NaLiSr6Ir2O12 in R32, rhombohedral by GGA-PBEsol → calculated density 6.299 g/cm3, average nearest-neighbour interatomic distance 2.147 Å, unit-cell edge length a 9.565 Å, c 11.30 Å, average distance from Li to its 6 nearest neighbors 2.265 Å, average distance from Na to its 6 nearest neighbors 2.346 Å
Si3N4, (0001)-cut slab, ca. 7 Å thick, outermost nitrogen exchanged for arsenic by LDA → E_vac − E_VBM 5.35 eV
chalcopyrite CuInS2(110) slab in I-42d, tetragonal, film thickness 5.9 Å by GGA-PBE → surface energy per unit area 0.39 J/m2
AlIn3Sb2Bi2 in Fmm2, sheet, 2 layers by vdW-DF2 (remark: doubtful) → density of states N(E) averaged over approximately E_F ± 0.2 eV 0.181 states/eV per atom
NaSbSe2 in Fd-3m, cubic by PBE+rVV10L (remark: doubtful: it includes the strain energy of another functional's geometry) → ΔE_f -0.64 eV atom⁻¹
In2GaP3(11-20) slab in P3m1, trigonal, film thickness 4.1 Å by GGA-PBEsol → surface energy per unit area 0.57 J/m2
C11b WSi2(001) slab, film thickness 3.9 Å by GGA-PBEsol → average nearest-neighbour interatomic distance 2.515 Å, extent of the slab's atomic coordinates along the surface normal 2.482 Å, minimum atomic pair distance r_min 2.481 Å
Sc6MgCdC2 in Fm-3m, cubic by GGA-PBE (remark: doubtful) → density of states N(E) averaged over approximately E_F ± 0.4 eV 0.944 states/eV per atom